Computed values

the gas-phase dissociative electron attachment e⁻ + ScCp2(SH) → ScCp2 + SH⁻ by B2GP-PLYP-D3(BJ)//ωB97X-D3(BJ) (remark: not checked against measurements) → thermodynamic energy threshold E_thr at 0 K 1.83 eV
gas-phase dissociative electron attachment e⁻ + Fe(C6H6)(C4H6) → Fe(C6H6)⁻ + 1,3-C4H6, ligand: butadiene by r2SCAN-D4//ωB97X-D3(BJ) (remark: not checked against measurements; the double hybrid and the other functionals disagree; a ground state's spin is unsure) → thermodynamic energy threshold E_thr at 0 K 2.11 eV
the gas-phase dissociative ionization e⁻ + AlMe(SMe) → AlMe + SMe⁺ (rearranged) + 2 e⁻ by r2SCAN-D4//ωB97X-D3(BJ) (remark: not checked against measurements) → thermodynamic energy threshold E_thr at 0 K 10.56 eV
gas-phase dissociative ionization e⁻ + PdH(hfac) → Pd(hfac) + H⁺ + 2 e⁻, hfac: hexafluoroacetylacetonato by ωB97M-V//ωB97X-D3(BJ) (remark: not checked against measurements) → thermodynamic energy threshold E_thr at 0 K 15.52 eV
gas-phase ion-pair formation e⁻ + InMe3(OMe2) → InMe3⁻ + Me2O⁺ + e⁻ by CCSD(T)//ωB97X-D3(BJ) (remark: not checked against measurements) → thermodynamic energy threshold E_thr at 0 K 10.22 eV
the gas-phase ion-pair formation e⁻ + GaCl2(hfac) → GaCl2⁺ + hfac⁻ + e⁻, hfac: hexafluoroacetylacetonato by r2SCAN-D4//ωB97X-D3(BJ) (remark: not checked against measurements) → thermodynamic energy threshold E_thr at 0 K 8.58 eV
gas-phase dissociative ionization e⁻ + Ru(NH2)(hfac)(CO)2 → Ru(hfac)(CO)2⁺ + NH2 + 2 e⁻, hfac: hexafluoroacetylacetonato by B2GP-PLYP-D3(BJ)//ωB97X-D3(BJ) (remark: not checked against measurements) → thermodynamic energy threshold E_thr at 0 K 10.87 eV
gas-phase dissociative electron attachment e⁻ + S(NEt2)2 → S(NEt2)⁻ + NEt2 by PBE0-D3(BJ)//ωB97X-D3(BJ) (remark: not checked against measurements) → thermodynamic energy threshold E_thr at 0 K 0.75 eV
gas-phase ion-pair formation e⁻ + Ti(NMe2)2 → Ti(NMe2)⁻ + NMe2⁺ (rearranged) + e⁻ by CCSD(T)//ωB97X-D3(BJ) (remark: not checked against measurements) → thermodynamic energy threshold E_thr at 0 K 8.67 eV
dissociative electron capture by gaseous ScCl3(AsH3) to form atomic chlorine and ScCl2(AsH3)⁻ (a loose cluster of fragments) by r2SCAN-D4//ωB97X-D3(BJ) (remark: not checked against measurements; another form is lower in this method) → thermodynamic energy threshold E_thr at 0 K 4.49 eV
gas-phase dissociative electron attachment e⁻ + Si(OMe)3(dmp) → Si(OMe)2(dmp)⁻ (rearranged) + OCH3, dmp: 3-dimethylaminopropyl by PBE0-D3(BJ)//ωB97X-D3(BJ) (remark: not checked against measurements) → thermodynamic energy threshold E_thr at 0 K 3.84 eV
gas-phase dissociative ionization e⁻ + Hf(GeH3)(NMe2)3 → Hf(NMe2)3⁺ + GeH3 + 2 e⁻ by ωB97M-V//ωB97X-D3(BJ) (remark: not checked against measurements) → thermodynamic energy threshold E_thr at 0 K 8.42 eV